DFT results

Ag2SnSiTe4 in C2 | hybrid DFT (HSE06) | calculated band gap E_g 0.5 eV
CdGePSb in Pc, P1 ordered phase, 50% dissimilar pairs | PBE0 (remark: doubtful) | calculated band gap E_g 0.5 eV
TiPt4S3Se7 in P3m1 | DFT (r2SCAN) | calculated band gap E_g 0.0 eV
HfZr3Se12 in Cm | r²SCANh | calculated band gap E_g 1.2 eV
Pt3Ge (platinum germanide) in Imma | hybrid DFT (HSE06) | calculated band gap E_g 0.0 eV
intermetallic Zr2MnIn in P4/mmm | r²SCAN+SOC | calculated band gap E_g 0.0 eV
C6H10Se6 in C2, at 6 GPa | HSE06+D3(BJ) | calculated band gap E_g 1.6 eV
TlCrF6 (thallium chromium fluoride) in R-3, under biaxial strain of +0.75% in the (0001) plane | SOGGA11-X | calculated band gap E_g 6.1 eV